CdTe (space group Pbca), (010) surface, 9.2 Å film / WC / valence band maximum below the vacuum level: 5.4 eV; vs expt.: CdTe (F-43m): ionisation energy 5.7 eV
RhCu5, (010) film, about 7 Å thick / PBEsol / electronic density of states near the Fermi level (within about 0.2 eV): 0.573 states/eV per atom
Sc2FePt (110) (space group P4/mmm, #123), thickness t = 9.0 Å / mBEEF (remark: doubtful: it includes the strain energy of another functional's geometry) / γ_surf: 1.6 J/m2
Nb2WVS8 (space group Pmm2, #25) / PBEsol+DMFT / max. long-lived d moment (PM state): 0.376 μB / max. instantaneous d moment: 1.832 μB
Co2AlSi2 (space group P-3m1, #164) / PBEsol / electronic density of states near the Fermi level (within about 0.4 eV): 0.332 states/eV per atom
ordered Cd0.875Hg0.125S0.25Se0.75 (space group P3m1, #156), neutral vacancy on the cadmium sublattice (site 2 of 3), 32-atom host supercell / GAM (remark: doubtful: the moment doesn't fit the electron count, so bands are partly filled on this k-mesh) / total magnetic moment per cell: 0.756 μB / highest spin moment of any atom: 0.092 μB
Pd (space group Fm-3m, #225) / HSE06 / electronic density of states near the Fermi level (within about 0.4 eV): 1.399 states/eV per atom
YAgSe2 (11-20) (space group P-3m1, #164), thickness t = 8.0 Å / HSE06 / calculated E_g: 2.5 eV
Ba2InO3Cl (100) (space group P4/nmm, #129), thickness t = 4.2 Å / r2SCAN / valence band maximum below the vacuum level: 5.2 eV
TiMnFe4 (space group F-43m), neutral Ti vacancy, 24-atom cell, from the pure elements / SevenNet-l3i5 (machine-learned potential) / energy of formation: 3.6 eV
ordered In0.2Ga0.4Al0.4P (100) (space group I-4m2, #119), thickness t = 7.8 Å / LDA (remark: doubtful: it includes the strain energy of another functional's geometry) / γ_surf: 1.0 J/m2
LiSrBi (space group Pnma, #62), neutral bismuth self-interstitial, 24-atom host supercell / r2SCAN / largest atomic shift in the host crystal: 2.040 angstrom
ordered WS1.5Te0.5, substitutional selenium on the sulfur site (site 2 of 3) in a sheet, Se doping level: 8.33% / HSE06 (remark: doubtful) / EA: 4.1 eV
Rh3Ni (space group I4/mmm), (100) surface, 5.6 Å film / r2SCAN (remark: doubtful) / work function φ: 4.9 eV
Ta5MoMn2Ga4C4 (space group Cm, #8), long dopant–dopant distance / PBEsol (remark: doubtful: the reference from which the result counts may be unsound) / pair interaction energy E_int (negative values indicate attraction): -0.095 eV
HgI2Cl (space group P1, #1) / HSE06+D3(BJ) / calculated largest energy gap near the Fermi level: 2.750 eV / calculated HOMO-LUMO gap: 2.750 eV